Within LDA, the (111) surface of ScGe2 (Cmcm) is found to have a work function of 4.3 eV.

The (30-31) face of YCo<sub>3</sub>Ni<sub>2</sub> (#191) was studied in r2SCAN, where its work function equals 3.9 eV.

Within r2SCAN, the (110) face of NiHf<sub>2</sub>N<sub>2</sub> (#139) (no spin) is found to have a work function of 3.2 eV.

The (100) face of In<sub>3</sub>Se<sub>2</sub>S<sub>2</sub> (#12) was studied in r2SCAN+rVV10, where its work function equals 5.4 eV.

The (001) face of Ti<sub>4</sub>WC<sub>5</sub> (#87) was studied in r2SCAN, where its work function equals 3.9 eV.

The (011) face of YZr<sub>2</sub>N<sub>2</sub> (#71) was studied in r2SCAN, where its work function equals 3.6 eV.

Within r2SCAN, the (100) face of Hf<sub>6</sub>Sn<sub>2</sub>O (#128) is found to have a work function of 3.5 eV.

Within r2SCAN, the (111) face of Nb<sub>4</sub>Ru (#12) is found to have a work function of 4.5 eV.